With PBEsol on r2SCAN geometries, we obtain for In<sub>C</sub> in WC (P-6m2) (rich limits set by the pure elements or spontaneous vacancies, ignoring other compounds) (remark: not checked against measurements) a solution energy of In under W-rich conditions, relative to bulk In of 10.27 eV and a solution energy of In under C-rich conditions, relative to bulk In of 10.76 eV. Calculations on F<sub>i</sub> in V<sub>2</sub>N (P-31m) (most stable site, F next to 6 V and 8 N, F taken from HF with release of H2) with r2SCAN (remark: not checked against measurements) yield an energy of solution ΔE<sub>sol</sub> (ZPE not included) of 2.12 eV and a dissolution energy including zero-point vibrational energy of 2.06 eV. Calculations on Si<sub>Rh</sub> in RhAl (Pm-3m) with r2SCAN (remark: not checked against measurements) yield a solution energy of Si relative to bulk Si and bulk Rh of 3.84 eV. With r2SCAN, we obtain for one Au interstitial in carbon-doped oxide (SiCOH) with one in four bridges being CH<sub>2</sub> (charge -1, Fermi level at mid-gap, mean over cells' lowest sites) (remark: not checked against measurements; the glass is a bond-switching model) an incorporation energy with respect to bulk Au of 2.47 eV and a dissolution energy with respect to a free Au atom of -0.96 eV.